Simulation summary

[r²SCAN] Ru2CoSn (Fm-3m): net magnetization = 1.0 μB/atom
[r²SCAN] La4PtSi2 (I-42d): net magnetization = 0.0 μB/atom